DFT results

Al2Sc (Fd-3m), Sc vacancy
functional: PBEsol + dilute-defect thermodynamics with r2SCAN vibrations
remark: the same calculation in r2SCAN missed its lab check on diffusion in compounds
log10 ceq (per lattice site) at 400 °C, stoichiometric composition: -15.3
lg cd at thermal equilibrium, 400 °C, +0.2 at.% Al off stoichiometry, cd per lattice site: -10.7
lg cd at thermal equilibrium, 400 °C, +0.2 at.% Sc off stoichiometry, cd per lattice site: -19.9

Al3Nb (I4/mmm), Nb_Al antisite paired with an Al interstitial, most stable configuration found, D0_22 phase
functional: RPBE + dilute-defect thermodynamics with r2SCAN vibrations
remark: not checked against measurements
log10 ceq (per lattice site) at 400 °C, stoichiometric composition: -39.7
lg cd at thermal equilibrium, 400 °C, +0.2 at.% Al off stoichiometry, cd per lattice site: -48.6
lg cd at thermal equilibrium, 400 °C, +0.2 at.% Nb off stoichiometry, cd per lattice site: -32.9